First-principles data

Calculations on the (110) surface of Fr2KYBr6 (#225) (12.4 Å film) with HSE yield a theoretical direct band gap of 4.910 eV.

With BEEF-vdW, we obtain for the (110) surface of Ti2MnFe (Fm-3m) (4.1 Å film) (remark: doubtful) a mean density of states in a window of roughly ±0.2 eV centred on EF of 1.276 states/eV per atom, a spin polarisation near the Fermi level of -31.83 % and a largest atomic spin magnetic moment of 2.658 Bohr magnetons.

Calculations on the point defect V_Pt⁰ in Mg5Pt4Zn4 (#2) (26-atom cell, from the pure elements) with AM05 (remark: doubtful: it includes the strain energy of another functional's geometry) yield a ΔEf of 1.9 eV.

With LDA (VWN)+U, we obtain for the point defect Cr_Zn in wurtzite zinc sulfide (#186) (25% Cr) a net μ_spin per cell of 4 Bohr magnetons and a largest atomic spin magnetic moment of 3.599 Bohr magnetons.

Calculations on Ti substituting for Ta in Ta2Nb2Mn (I4/mmm) (1 in 10) with r²SCAN yield a lattice parameter along the a axis of 3.162 Å, a unit-cell parameter c of 16.37 Å, a ⟨d⟩ from the doped site to its 14 NNs of 2.941 Å and a volumetric strain based on volume per atom of -0.363 %.

Calculations on the point defect Sb_Sn (site 2 of 2) in Ti2Sn3Se10 (#2) (1 in 6) with LDA yield a mean density of states in a window of roughly ±0.4 eV centred on EF of 0.399 states/eV per atom.

Calculations on a (001)-oriented film of Mn4GeS8 (about 14 Å thick (on the ordered crystal's own axes)) with optB88-vdW yield a net spin moment of 0.3 μB/atom.

With PET-OMat-S (machine-learned potential), we obtain for ytterbium hexaboride (YbB6) (#221) a ΔEf of -0.3 eV per atom.